First-principles data

Calculations on monoclinic Bi$_4$CrAl$_7$O$_{18}$ (space group P2) with r2SCAN meta-GGA yield a calculated E$_g$ sampled on the k-grid (possibly larger than the full-zone gap, set to 0 when less than 0.1 eV) of 2.22 eV. Calculations on hexagonal DyFe3Ge2 (dysprosium iron germanide) (space group P6/mmm) with DFT (PBE) (remark: 4f levels left out) yield a calculated E$_g$ sampled on the k-grid (possibly larger than the full-zone gap, set to 0 when less than 0.1 eV) of 0.00 eV. With PBE+U, we obtain for tetragonal Cs$_2$MnZnF$_6$ (space group P4/mmm) a calculated E$_g$ sampled on the k-grid (possibly larger than the full-zone gap, set to 0 when less than 0.1 eV) of 3.69 eV. Calculations on triclinic YFeGeO$_5$ (space group P1) with PBE+U yield a calculated E$_g$ sampled on the k-grid (possibly larger than the full-zone gap, set to 0 when less than 0.1 eV) of 2.16 eV. Calculations on orthorhombic GdRuSn (space group Pnma) with PBE+U yield a calculated E$_g$ sampled on the k-grid (possibly larger than the full-zone gap, set to 0 when less than 0.1 eV) of 0.00 eV. With r2SCAN meta-GGA, we obtain for monoclinic AgNiF$_4$ (space group P2$_1$/c) a calculated E$_g$ sampled on the k-grid (possibly larger than the full-zone gap, set to 0 when less than 0.1 eV) of 0.00 eV. With DFT (PBE), we obtain for orthorhombic VOsC$_2$ (space group Pnma) a calculated E$_g$ sampled on the k-grid (possibly larger than the full-zone gap, set to 0 when less than 0.1 eV) of 0.00 eV. Calculations on rhombohedral KNbV$_2$O$_8$ (space group R$\bar{3}$) with PBE+U yield a calculated E$_g$ sampled on the k-grid (possibly larger than the full-zone gap, set to 0 when less than 0.1 eV) of 2.64 eV. Calculations on orthorhombic Fe$_2$Pb$_2$O$_7$ (space group Ima2) with r2SCAN meta-GGA yield a calculated E$_g$ sampled on the k-grid (possibly larger than the full-zone gap, set to 0 when less than 0.1 eV) of 0.00 eV. With PBE+U, we obtain for orthorhombic BaYCr$_3$O$_7$ (space group Cmm2) a calculated E$_g$ sampled on the k-grid (possibly larger than the full-zone gap, set to 0 when less than 0.1 eV) of 0.73 eV. With DFT (PBE), we obtain for orthorhombic TbCo2Si (terbium cobalt silicide) (space group Pnma) (remark: 4f levels left out) a calculated E$_g$ sampled on the k-grid (possibly larger than the full-zone gap, set to 0 when less than 0.1 eV) of 0.00 eV. Calculations on rhombohedral Sr$_3$Mn$_2$O$_6$ (space group R$\bar{3}$c) with r2SCAN meta-GGA yield a calculated E$_g$ sampled on the k-grid (possibly larger than the full-zone gap, set to 0 when less than 0.1 eV) of 1.51 eV. Calculations on orthorhombic LiFeMnO$_4$ (space group Imma) with r2SCAN meta-GGA yield a calculated E$_g$ sampled on the k-grid (possibly larger than the full-zone gap, set to 0 when less than 0.1 eV) of 0.74 eV. With DFT (PBE), we obtain for orthorhombic Pr$_2$Mn$_3$C$_6$ (space group Cmmm) (remark: 4f levels left out) a calculated E$_g$ sampled on the k-grid (possibly larger than the full-zone gap, set to 0 when less than 0.1 eV) of 0.00 eV. With PBE+U, we obtain for rhombohedral Cs$_2$MnW$_3$O$_{12}$ (space group R$\bar{3}$m) a calculated E$_g$ sampled on the k-grid (possibly larger than the full-zone gap, set to 0 when less than 0.1 eV) of 1.37 eV. With PBE+U, we obtain for Ni3ZnMn4O12 (space group R-3) a calculated E$_g$ sampled on the k-grid (possibly larger than the full-zone gap, set to 0 when less than 0.1 eV) of 0.46 eV. Calculations on orthorhombic Ag$_2$MnSiO$_4$ (space group Pmn2$_1$) with PBE+U yield a calculated E$_g$ sampled on the k-grid (possibly larger than the full-zone gap, set to 0 when less than 0.1 eV) of 0.41 eV. Calculations on CsRbMn2F10 (space group Pmc21) with r2SCAN meta-GGA yield a calculated E$_g$ sampled on the k-grid (possibly larger than the full-zone gap, set to 0 when less than 0.1 eV) of 2.46 eV. With DFT (PBE), we obtain for monoclinic HoSc$_2$FeB$_4$ (space group C2/m) (remark: 4f levels left out) a calculated E$_g$ sampled on the k-grid (possibly larger than the full-zone gap, set to 0 when less than 0.1 eV) of 0.00 eV. With PBE+U, we obtain for PbV2P4O14 (space group P-1) a calculated E$_g$ sampled on the k-grid (possibly larger than the full-zone gap, set to 0 when less than 0.1 eV) of 2.15 eV. With r2SCAN meta-GGA, we obtain for monoclinic Rb$_2$Cr$_6$O$_{13}$ (space group C2/m) a calculated E$_g$ sampled on the k-grid (possibly larger than the full-zone gap, set to 0 when less than 0.1 eV) of 0.00 eV. Calculations on tetragonal CaHoFe$_4$Ge$_4$ (space group P4/mmm) with DFT (PBE) (remark: 4f levels left out) yield a calculated E$_g$ sampled on the k-grid (possibly larger than the full-zone gap, set to 0 when less than 0.1 eV) of 0.00 eV. With PBE+U, we obtain for monoclinic KNa$_7$Mn$_2$O$_6$ (space group C2/m) a calculated E$_g$ sampled on the k-grid (possibly larger than the full-zone gap, set to 0 when less than 0.1 eV) of 0.42 eV. Calculations on tetragonal Ca2RuCrO6 (calcium ruthenium chromium oxide) (space group P4/mmm) with PBE+U yield a calculated E$_g$ sampled on the k-grid (possibly larger than the full-zone gap, set to 0 when less than 0.1 eV) of 0.00 eV.